CsNaS (P4/nmm) by the RPA on a reaction (on r2SCAN's orbitals) => reaction energy ΔE for decomposition releasing solid S in the random-phase approximation 4.01 eV per S atom
LiCu₂PS₄ (I4̄2m) by the RPA on a reaction (on r2SCAN's orbitals) => reaction energy ΔE for decomposition releasing solid S in the random-phase approximation 0.71 eV per S atom
InSiS₃ (P1), reaction: release_S by the RPA on a reaction (on r2SCAN's orbitals) => reaction energy ΔE for decomposition releasing solid S in the random-phase approximation 1.17 eV per S atom
Hg₂ZnS₃ (Cmc2₁) by the RPA on a reaction (on r2SCAN's orbitals) => reaction energy ΔE for decomposition releasing solid S in the random-phase approximation 0.38 eV per S atom
ordered Mg₀.₈Hg₀.₂S (R3m) by the RPA on a reaction (on r2SCAN's orbitals) => reaction energy ΔE for decomposition releasing solid S in the random-phase approximation -0.03 eV per S atom
AgRhS₂ (R3m), reaction: release_S by the RPA on a reaction (on r2SCAN's orbitals) => reaction energy ΔE for decomposition releasing solid S in the random-phase approximation 0.19 eV per S atom
scandium thiophosphate (P1̄) by the RPA on a reaction (on r2SCAN's orbitals) => reaction energy ΔE for decomposition releasing solid S in the random-phase approximation 0.39 eV per S atom